Computed values

At the r2SCAN+SOC level, C8H8Br4 in #14 (P = 2 GPa) shows a directional harmonic mean hole mass ⟨1/mh*⟩⁻¹ of 1.306 m0.
According to mBEEF, KTaN2 in Fd-3m (remark: doubtful) has a directional harmonic mean hole mass ⟨1/mh*⟩⁻¹ of 0.545 m0.